Simulation summary

## Rh₅W (101̄0) [P6̄2m, No. 189], 16.3 Å film
DFT-r2SCAN results
average nearest-neighbour interatomic distance: 2.644 Å
separation of the film's two opposite outermost atomic planes: 14.94 Å
separation of the closest pair of atoms: 2.565 Å